Calculated properties

r²SCAN+rVV10 predicts that a surface N atom (bonded to 2 Si, and to C of the adsorbate; 0.3 Å below the adsorbate-free surface's top heavy atom) beside intact adsorbed Ru(EtCp)2 on bare β-Si3N4(0001) (coverage 0.67 per nm²) (remark: the surface is metastable, as it has a lower form; partly dissociated, with a bond stretched by over 18%) has a r(N-Si) of 1.73 Å and a surface–adsorbate N–C bond length of 1.47 Å. HSE06 at r²SCAN's lattice predicts that a Si_Al-N_O pair in rhombohedral perovskite LaAlO3 (C1 geometry, q = 0) has a d(N–Si) at the defect of 1.786 Å.